Simulation summary

At the HSE06-D3(BJ)//r2SCAN+rVV10 level, the reaction O-H* + HfCp(NMe2)3 → O-Hf(C5H5)(NMe2)2* + HNMe2 (HfCp(NMe2)3 = (cyclopentadienyl)tris(dimethylamido)hafnium) on amorphous SiO2 with 4.1×10¹⁴ OH/cm² (1.45 nm² periodic slab model) (remark: r2SCAN+rVV10 missed its lab check on barriers; one patch of a glass that a learned potential made; the slab has a lower form) shows an apparent barrier (transition state vs. separated reactants) of -1.66 eV and a largest step barrier relative to a minimum on the path of 0.22 eV.